[DFT-r2SCAN] GdLiSSe (R3m): volume = 22 Å^3/atom
[DFT-r2SCAN] Ca2PdH6 (I4/mmm): volume = 10 Å^3/atom
[r²SCAN+rVV10] Ba4AuGa (P4/mmm): volume = 42 Å^3/atom
[r²SCAN+rVV10] C₁₅H₂₀O₄S (P1̄): volume = 9 Å^3/atom
[r²SCAN+rVV10] TlBi2Br7 (P-1): volume = 34 Å^3/atom
[DFT-r2SCAN] BiMgO₅Ta (P2₁/c): volume = 15 Å^3/atom
[r²SCAN+rVV10] PaRb₂Se₄U (P2/m): volume = 31 Å^3/atom
[r²SCAN+U+rVV10] Br₆CrTlY (C2): volume = 34 Å^3/atom
[r²SCAN+rVV10] Cs₆S₆U (R3̄): volume = 34 Å^3/atom
[DFT-r2SCAN] Al5As3Se3 (Pmm2): volume = 24 Å^3/atom
[r²SCAN+rVV10] Na2CeUSe4 (P2/m): volume = 27 Å^3/atom
[r²SCAN+rVV10] Cl₄F₆Ir (P2₁/c): volume = 18 Å^3/atom
[DFT-r2SCAN] La₃Ru₂ (R3̄c): volume = 29 Å^3/atom
[r²SCAN+rVV10] C15H22AlNO (P-1): volume = 9 Å^3/atom
[DFT-r2SCAN] Ca₂NbPt₃Si₄ (P4̄m2): volume = 18 Å^3/atom
[r²SCAN+U] Mg₁₄MnO₁₆V (P4/mmm): volume = 9 Å^3/atom
[DFT-r2SCAN] AuGe₄La₂Pt (Amm2): volume = 22 Å^3/atom
[DFT-r2SCAN] CuF₆TiTl (P3̄1c): volume = 17 Å^3/atom
[DFT-r2SCAN] Ta₄V₃ (P6/mmm): volume = 16 Å^3/atom
[DFT-r2SCAN] S₂SeY₃ (Immm): volume = 22 Å^3/atom
[DFT-r2SCAN] GaIrRhTi (F4̄3m): volume = 14 Å^3/atom
[DFT-r2SCAN] Rb3CdPb4 (Pmmn): volume = 43 Å^3/atom
[r²SCAN+rVV10] ordered LaTe₀.₇₅S₀.₂₅ (R3̄m): volume = 31 Å^3/atom
[DFT-r2SCAN] Al₅Sc₃ (Pnma): volume = 19 Å^3/atom